We ran r2SCAN+rVV10 on the reaction C (second layer) + Si (top layer) → C (top layer) + Si (second layer) (direct exchange between the top two layers; the two bonded atoms swap places directly, with no adatom or vacancy to help) on adsorbate-free Si(001)-(2×1) strained biaxially by −3.0% in the surface plane (cell cross-section 2.22 nm² parallel to the surface) (remark: a bare dimer is flat rather than buckled in some state) and found that its ZPVE correction to the activation barrier is -0.03 eV and its zero-point correction to ΔE_rxn is 0.03 eV.